BaIrPtS2O4 [C2] by LDA -> density of states within about 0.4 eV of the Fermi level 0.740 states/eV per atom, spin polarisation near the Fermi level -1.70 %, largest spin moment on one atom 0.514 μB
Zr2PdAl [P4/mmm], Hf substituting for Zr, 1 in 16 by optB88-vdW -> density of states within about 0.4 eV of the Fermi level 0.770 states/eV per atom